DFT results

formula, case, theory, remark, "log10 θ_mol,eq (fractional, non-reactive) at 250 °C"
amorphous SiO2 surface with an OH density of 4.1 nm⁻², "dimethylbis(methylcyclopentadienyl)hafnium adsorbed on a full inhibitor layer of bis(dimethylamino)dimethylsilane (bound by SiMe2(NMe2)2 + H* → SiC4H12N* + C2H7N; 2.1 per nm²), less one molecule per cell,, 1.45 nm² cell, gas at 10 Pa", transition-state theory on ωB97M-V//r²SCAN+rVV10, not checked against measurements; one patch of a glass that a learned potential made; the reference layer relaxed to a lower form; the slab has a lower form; with estimated vibrations, -5.3